First-principles data

GaS/Ga<sub>2</sub>Te<sub>3</sub> heterobilayer with polar α-In<sub>2</sub>Se<sub>3</sub>-type Ga<sub>2</sub>Te<sub>3</sub>, 2×2 on √3×√3 cells, rotated by 30°, the polar layer strained to fit by r2SCAN+rVV10 (remark: not checked against measurements) -> biaxial strain of the α-In2Se3-type Ga2Te3 layer 0.89 %, absolute vacuum-level offset across a lone α-In<sub>2</sub>Se<sub>3</sub>-type Ga<sub>2</sub>Te<sub>3</sub> layer on this lattice 0.858 V, biaxial lattice strain on GaS 0.00 %